DFT results

Crystal  Space group  Case  Method  Remark  γ_surf [J/m2]
CaNiO3  R-3c  (11-20) surface, 10.6 Å film  HSE  doubtful: it includes the strain energy of another functional's geometry  0.97
RhCu2Al3  P4/mmm  (110) surface, 10.7 Å film  r2SCAN+SOC  doubtful: it includes the strain energy of another functional's geometry  1.26